1. clean a-HfO2 surface, reaction [C6H7N]* + HfCl4 → [C6H7N]·HfCl4* at a full inhibitor layer of aniline (bound by aniline → C6H6N* + H*; 1.7 per nm²), 1.19 nm² slab cell, gas phase at 10 Pa: transition-state theory on ωB97M-V//r2SCAN+rVV10 (remark: not checked against measurements; an unconfirmed saddle; one patch of a glass that a learned potential made; with estimated vibrations) activation energy of the reaction from the adsorbed state, from the local Arrhenius slope at 250 °C 1.81 eV, lg(k/s⁻¹) for the reaction starting from the adsorbed state, 250 °C -4.4, log10 of the back-reaction rate constant in s⁻¹ at 250 °C 4.0, log10 of the forward turnover frequency in s⁻¹ at 250 °C, neglecting the reverse reaction -4.4
2. (2×2)-O/Ru(0001) with 1/4 ML of O at hcp sites, reaction HfCl4 → HfCl3* + Cl* at a full inhibitor layer of aniline (bound by aniline → C6H6N* + ½ H2; 4.0 per nm²), less one molecule per cell,, 1.76 nm² slab cell, gas phase at 10 Pa: transition-state theory on optB88-vdW//r2SCAN+rVV10 (remark: not checked against measurements; from a constrained structure, not a true saddle; with estimated vibrations) activation energy of the reaction from the adsorbed state, from the local Arrhenius slope at 250 °C 0.23 eV, lg(k/s⁻¹) for the reaction starting from the adsorbed state, 250 °C 10.9, log10 of the back-reaction rate constant in s⁻¹ at 250 °C 8.0, log10 of the reaction probability at 250 °C 0.0
3. Cu(111) (clean surface), reaction C4H3S* + H2 → thiophene + H* at a full inhibitor layer of thiophene (bound by thiophene → C4H3S* + ½ H2; 4.7 per nm²), 1.48 nm² slab cell, gas phase at 10 Pa: transition-state theory on optB88-vdW//r2SCAN+rVV10 (remark: r2SCAN+rVV10 missed its lab check on layers' densities and losses) activation energy of the reaction from the adsorbed state, from the local Arrhenius slope at 250 °C 1.15 eV, lg(k/s⁻¹) for the reaction starting from the adsorbed state, 250 °C -1.3, log10 of the back-reaction rate constant in s⁻¹ at 250 °C -4.8, Arrhenius desorption energy E_des of the gaseous product, T = 250 °C 0.66 eV, log10 k in s⁻¹ for the product desorption step at 250 °C 9.3, log10 of the reaction probability at 250 °C -13.7
4. amorphous SiO2 with 4.1 OH/nm², reaction O-H* + Ir(MeCp)(chd) → O-Ir(chd)* + MeCpH (Ir(MeCp)(chd) = (1,3-cyclohexadiene)(methylcyclopentadienyl)iridium) at a full inhibitor layer of (dimethylamino)trimethylsilane (bound by SiMe3(NMe2) + H* → SiC3H9* + C2H7N; 2.8 per nm²), less one molecule per cell,, 1.45 nm² slab cell, gas phase at 10 Pa: transition-state theory on ωB97M-V//r2SCAN+rVV10 (remark: not checked against measurements; one patch of a glass that a learned potential made; the slab has a lower form; with estimated vibrations) activation energy of the reaction from the adsorbed state, from the local Arrhenius slope at 250 °C 2.16 eV, lg(k/s⁻¹) for the reaction starting from the adsorbed state, 250 °C -7.3, log10 of the back-reaction rate constant in s⁻¹ at 250 °C 6.9, log10 of the reaction probability at 250 °C -18.8
5. W(110) (clean surface), reaction C9H13O3Si* + H2 → SiPh(OMe)3 + H* at a full inhibitor layer of trimethoxy(phenyl)silane (bound by SiPh(OMe)3 → SiC9H13O3* + ½ H2; 1.3 per nm²), 1.48 nm² slab cell, gas phase at 10 Pa: transition-state theory on rev-vdW-DF2//r2SCAN+rVV10 (remark: r2SCAN+rVV10 missed its lab check on layers' densities and losses; some of the layer's molecules broke further as it was packed) activation energy of the reaction from the adsorbed state, from the local Arrhenius slope at 250 °C 0.48 eV, lg(k/s⁻¹) for the reaction starting from the adsorbed state, 250 °C 7.0, log10 of the back-reaction rate constant in s⁻¹ at 250 °C -1.0, Arrhenius desorption energy E_des of the gaseous product, T = 250 °C 3.51 eV, log10 k in s⁻¹ for the product desorption step at 250 °C -11.2, log10 of the reaction probability at 250 °C -16.2
6. bare TiN(100) surface, reaction Ru(tmm)(CO)3 → Ru(tmm)(CO)2* + CO* (Ru(tmm)(CO)3 = tricarbonyl(trimethylenemethane)ruthenium) at a full inhibitor layer of CF3C2H4SH (bound by CF3C2H4SH → C3H4SF3* + ½ H2; 5.6 per nm²), less one molecule per cell,, 1.78 nm² slab cell, gas phase at 10 Pa: transition-state theory on rev-vdW-DF2//r2SCAN+rVV10 (remark: not checked against measurements; a structure isn't fully relaxed; from a constrained structure, not a true saddle; its electronic state is in doubt; with estimated vibrations) activation energy of the reaction from the adsorbed state, from the local Arrhenius slope at 250 °C 3.29 eV, lg(k/s⁻¹) for the reaction starting from the adsorbed state, 250 °C -20.4
7. wurtzite CoO(0001) with 5.7 bridging OH per nm² (a model of cobalt's native oxide), carrying the product of RuCp2 → C10H9Ru* + H* (by C-H scission, and then H2O leaves to the gas, taking the surface's OH with it), reaction Ru(C5H5)(C5H4)* + H2 → RuH(C5H4)* + CpH, 1.40 nm² slab cell, gas phase at 10 Pa: transition-state theory on optB88-vdW//r2SCAN+rVV10 (remark: not checked against measurements; the precursor's own reaction is doubtful; this method nearly closes the oxide's gap) activation energy of the reaction from the adsorbed state, from the local Arrhenius slope at 250 °C 1.88 eV, lg(k/s⁻¹) for the reaction starting from the adsorbed state, 250 °C -6.8, log10 of the back-reaction rate constant in s⁻¹ at 250 °C 12.9, Arrhenius desorption energy E_des of the gaseous product, T = 250 °C 0.69 eV, log10 k in s⁻¹ for the product desorption step at 250 °C 11.1, log10 of the reaction probability at 250 °C -21.6